{"compound": "wurtzite-derived magnesium germanium nitride", "system": "under biaxial strain of +1% in the (100) plane", "method": "optB88-vdW", "energy relative to the unstrained cell [meV/atom]": 2.080, "mean in-plane stress, positive in tension [GPa]": 2.811}
{"compound": "TaNbCN", "space_group": "P3m1, trigonal", "system": "under biaxial strain of -3.6% in the (10-10) plane", "method": "optB86b-vdW", "volume [Å³ per atom]": 13.3}